underdense amorphous InGaZnO<sub>4</sub> of density 5.53 g/cm³, Ga atom (bonded to 4 O; 3.66 Å from the defect) at an O vacancy (charge +2; the missing O was bonded to 1 In, 2 Ga and 1 Zn; nearest metals Ga at 2.1 Å, Ga at 2.2 Å, In at 2.5 Å, Zn at 2.8 Å and Ga at 3.7 Å)
functional: LAK on r2SCAN geometries
remark: such values missed their lab check; a learned potential made the glass; the sign means little, as η is near 1
⁷¹Ga NMR quadrupolar coupling parameter C_Q: -19.1 MHz

amorphous indium gallium oxide with an atomic In:Ga ratio of 1:2, Ga atom (bonded to 6 O at 1.89 to 2.28 Å), quenched, defect-free, sample ID 2
functional: r2SCAN
remark: such values missed their lab check; a learned potential made the glass; the sign means little, as η is near 1
⁷¹Ga NMR quadrupolar coupling parameter C_Q: 13.2 MHz
quadrupolar asymmetry: 0.97

amorphous 2:1:1 indium-gallium-zinc oxide, Ga atom (with a share of the trapped electrons; neighbours O at 1.86, 1.91 and 1.97 Å; nearest metal Ga at 2.63 Å; 1.52 Å from the defect) at an O vacancy (charge 0; the missing O was bonded to 2 Ga and 1 Zn; nearest metals Ga at 1.4 Å, Ga at 1.5 Å, Zn at 2.1 Å, Ga at 2.8 Å and Ga at 3.7 Å)
functional: LAK on r2SCAN geometries
remark: such values missed their lab check; a learned potential made the glass; the sign means little, as η is near 1
⁷¹Ga NMR quadrupolar coupling parameter C_Q: 18.9 MHz
quadrupolar asymmetry: 0.99

amorphous indium gallium oxide with an atomic In:Ga ratio of 2:1, Ga atom (bonded to 5 O; 3.92 Å from the defect) at interstitial H (charge +1; as a hydroxyl; nearest metals In at 2.5 Å, In at 2.6 Å, Ga at 2.6 Å, In at 2.6 Å and In at 2.7 Å)
functional: LAK on r2SCAN geometries
remark: such values missed their lab check; a learned potential made the glass
⁷¹Ga NMR quadrupolar coupling parameter C_Q: 10.0 MHz

amorphous Ga<sub>2</sub>O<sub>3</sub>, Ga atom (bonded to 5 O; 3.43 Å from the defect) at an O vacancy (charge 0; the missing O was bonded to 3 Ga; nearest metals Ga at 1.3 Å, Ga at 1.8 Å, Ga at 1.9 Å, Ga at 3.2 Å and Ga at 3.4 Å)
functional: LAK on r2SCAN geometries
remark: such values missed their lab check; a learned potential made the glass; includes a lasting rearrangement of the glass
⁷¹Ga NMR quadrupolar coupling parameter C_Q: -15.5 MHz

amorphous 1:4:1 indium-gallium-zinc oxide, Ga atom (bonded to 5 O; 2.55 Å from the defect) at an O vacancy holding two H (charge +2; as one H on metal and a hydroxyl; the missing O was bonded to 3 Ga; nearest metals Ga at 1.8 Å, Ga at 2.4 Å, Ga at 2.8 Å, Ga at 2.9 Å and Ga at 3.1 Å)
functional: HSE06 on r2SCAN geometries
remark: such values missed their lab check; a learned potential made the glass
⁷¹Ga NMR quadrupolar coupling parameter C_Q: -5.6 MHz

amorphous indium gallium oxide with an atomic In:Ga ratio of 1:1, Ga atom (bonded to 4 O; 3.57 Å from the defect) at an O vacancy (charge +2; the missing O was bonded to 2 In and 1 Ga; nearest metals Ga at 2.5 Å, In at 2.5 Å, In at 2.6 Å, Ga at 2.7 Å and In at 3.4 Å)
functional: LAK on r2SCAN geometries
remark: such values missed their lab check; a learned potential made the glass
⁷¹Ga NMR quadrupolar coupling parameter C_Q: 26.9 MHz

amorphous 1:3:2 indium-gallium-zinc oxide, Ga atom (bonded to 4 O at 1.83 to 1.87 Å), quenched, defect-free, sample ID 7
functional: LAK on r2SCAN geometries
remark: such values missed their lab check; a learned potential made the glass
⁷¹Ga NMR quadrupolar coupling parameter C_Q: -8.6 MHz

amorphous indium gallium oxide with an atomic In:Ga ratio of 1:5, Ga atom (bonded to 5 O; 3.13 Å from the defect) at interstitial H (charge -1; as H on metal; nearest metals Ga at 1.5 Å, Ga at 2.8 Å, Ga at 3.1 Å, Ga at 3.3 Å and In at 3.4 Å)
functional: r2SCAN
remark: such values missed their lab check; a learned potential made the glass; usually not the lowest form at this charge
⁷¹Ga NMR quadrupolar coupling parameter C_Q: 13.2 MHz
quadrupolar asymmetry: 0.36

amorphous 1:3:6 indium-gallium-zinc oxide, Ga atom (bonded to 4 O at 1.81 to 1.91 Å), quenched, defect-free, sample ID 1
functional: r2SCAN with semicore states
remark: such values missed their lab check; a learned potential made the glass
⁷¹Ga NMR quadrupolar coupling parameter C_Q: -17.0 MHz

amorphous In-Ga-Zn oxide (In:Ga:Zn = 1:2:1), Ga atom (bonded to 4 O; 2.34 Å from the defect) at interstitial H (charge -1; as a hydroxyl; nearest metals Ga at 2.3 Å, Zn at 2.3 Å, In at 2.6 Å, Ga at 2.8 Å and Ga at 3.0 Å)
functional: LAK on r2SCAN geometries
remark: such values missed their lab check; a learned potential made the glass; it may ionize in a larger cell; metals trap two of the electrons, and in HSE06 such forms are almost never as stable as charge +1
⁷¹Ga NMR quadrupolar coupling parameter C_Q: -15.8 MHz

amorphous 2:3:1 indium-gallium-zinc oxide, Ga atom (with a share of the trapped electrons; neighbours O at 1.88, 1.98 and 2.01 Å; nearest metal In at 2.75 Å; 2.5 Å from the defect) at interstitial H (charge -1; as a hydroxyl; nearest metals Ga at 2.5 Å, Ga at 2.7 Å, In at 2.8 Å, In at 3.0 Å and Ga at 3.2 Å)
functional: LAK on r2SCAN geometries
remark: such values missed their lab check; a learned potential made the glass; it may ionize in a larger cell; metals trap two of the electrons, and in HSE06 such forms are almost never as stable as charge +1
⁷¹Ga NMR quadrupolar coupling parameter C_Q: 18.6 MHz
quadrupolar asymmetry: 0.75

amorphous gallium zinc oxide with an atomic Ga:Zn ratio of 1:2, Ga atom (bonded to 4 O; 3.74 Å from the defect) at interstitial H (charge -1; as a hydroxyl; nearest metals Zn at 2.4 Å, Ga at 2.4 Å, Zn at 2.4 Å, Zn at 2.7 Å and Zn at 2.7 Å)
functional: LAK on r2SCAN geometries
remark: such values missed their lab check; a learned potential made the glass; metals trap two of the electrons, and in HSE06 such forms are almost never as stable as charge +1
⁷¹Ga NMR quadrupolar coupling parameter C_Q: -9.1 MHz

amorphous 2:2:1 indium-gallium-zinc oxide, Ga atom (bonded to 4 O at 1.82 to 1.86 Å), quenched, defect-free, sample ID 6
functional: LAK on r2SCAN geometries
remark: such values missed their lab check; a learned potential made the glass
⁷¹Ga NMR quadrupolar coupling parameter C_Q: -17.3 MHz

amorphous In-Ga oxide (In:Ga = 3:1), Ga atom (with a share of the trapped electrons; neighbours O at 1.86, 1.89 and 1.90 Å; nearest metal In at 2.59 Å; 2.46 Å from the defect) at interstitial H (charge -1; as a hydroxyl; nearest metals Ga at 2.5 Å, In at 2.6 Å, In at 2.9 Å, Ga at 3.0 Å and In at 3.1 Å)
functional: r2SCAN
remark: such values missed their lab check; a learned potential made the glass; metals trap two of the electrons, and in HSE06 such forms are almost never as stable as charge +1
⁷¹Ga NMR quadrupolar coupling parameter C_Q: -14.3 MHz
quadrupolar asymmetry: 0.63

amorphous Ga-Zn oxide (Ga:Zn = 5:1), Ga atom (bonded to 4 O; 3.33 Å from the defect) at interstitial H (charge -1; as a hydroxyl; nearest metals Ga at 2.3 Å, Ga at 2.4 Å, Ga at 2.4 Å, Ga at 2.9 Å and Ga at 3.0 Å)
functional: r2SCAN
remark: such values missed their lab check; a learned potential made the glass; metals trap two of the electrons, and in HSE06 such forms are almost never as stable as charge +1
⁷¹Ga NMR quadrupolar coupling parameter C_Q: 17.5 MHz
quadrupolar asymmetry: 0.49

amorphous In-Ga-Zn oxide (In:Ga:Zn = 4:2:3), Ga atom (bonded to 3 O and 1 H; to 4 O without the defect; 1.42 Å from the defect) at an O vacancy holding one H (charge -1; as H on metal; the missing O was bonded to 1 In, 1 Ga and 1 Zn; nearest metals Ga at 1.4 Å, In at 1.8 Å, Zn at 2.2 Å, In at 3.2 Å and Zn at 3.3 Å)
functional: LAK on r2SCAN geometries
remark: such values missed their lab check; a learned potential made the glass; it may ionize in a larger cell; metals trap two of the electrons, and in HSE06 such forms are almost never as stable as charge +1
⁷¹Ga NMR quadrupolar coupling parameter C_Q: -14.6 MHz